Simulation summary

TiSiC<sub>2</sub> [P3m1], ε_[0001] = -3%, uniaxial; PBEsol; E(ε) − E(0) 3.405 meV per atom; uniaxial stress σ (positive in tension) -2.815 GPa
HgCa<sub>2</sub>NP [P4/mmm]; LDA (VWN); average DOS within approximately ±0.2 eV of the Fermi level 0.223 states/eV per atom
GaY<sub>3</sub>O<sub>6</sub> [Cmc2<sub>1</sub>], 12 GPa; N12; mean atomic volume 12.1 Å³/atom
CdNi<sub>4</sub>Sc [F-43m]; SCAN; ΔE<sub>f</sub> -0.37 eV/atom